monoclinic AuAl (P2_1/m, No. 11), Au-rich by 0.2 at.%, β = 92°
functional: r²SCAN + dilute-defect thermodynamics
remark: this method missed its lab check on diffusion in compounds
effective activation energy at 300 °C of diffusion by the Al vacancy, formation plus migration (along b): 0.92 eV
effective activation energy at 300 °C of diffusion by the Au interstitial, formation plus migration (along b): 1.73 eV